Q: What does PET-OMat-S (machine-learned potential) give for Ce3In (space group Pm-3m) (+1.5% (110) biaxial strain)?
A: The E_strained − E_unstrained is 3.829 meV atom⁻¹ and the average of the two in-plane principal stresses (tension taken as positive) is 1.411 GPa.

Task: estimate the PBEsol result for KNaSbNbO6 (space group F-43m) (+1.5% biaxial strain in the (110) plane) (remark: doubtful).
Answer: me* 0.34 m0

Q: What does PBE give for KO3Br (space group R3m) (-2% biaxial strain in the (0001) plane)?
A: The lowest optical-branch frequency at the BZ center (negative for an imaginary mode) is 67.14 cm⁻¹, the average high-frequency dielectric constant is 2.753, the zero-frequency electronic refractive index (directional average) is 1.659 and the optical birefringence (extraordinary minus ordinary) is -0.137.
When unstrained KO3Br (rhombohedral, R3m) is measured, the refractive index is 1.68 (single crystal, at 589 nm, in the basal plane).

Q: What does PBE give for GeSc2Se2Te2 (space group Pmm2) ((010) biaxial strain, ε∥ = +1.5%, ε⊥ = 0)?
A: The E_strained − E_unstrained is 3.739 meV atom⁻¹ and the average of the two in-plane principal stresses (tension taken as positive) is 1.632 GPa.